When La3ThZn2 (Fmm2, No. 42) is calculated with DFT (r2SCAN), the average nearest-neighbor distance around La (CN = 15) is 3.680 angstrom.